Computed values

Rb2KH3 (Immm) / r²SCAN+rVV10 / E_form -0.3 eV/atom